Calculated properties

formula & space group & functional & result \\
\hline
Hf2TiAl3 & P63/mmc & r2SCAN & average atomic basin volume of hafnium from Bader analysis 18.4 Å^3; average atomic basin volume of titanium from Bader analysis 13.2 Å^3; average atomic basin volume of aluminum from Bader analysis 19.2 Å^3 \\
RbK(BH4)2 & R-3m & r2SCAN & average atomic basin volume of rubidium from Bader analysis 27.9 Å^3; average atomic basin volume of potassium from Bader analysis 21.2 Å^3; average atomic basin volume of boron from Bader analysis 4.2 Å^3; average atomic basin volume of hydrogen from Bader analysis 11.9 Å^3 \\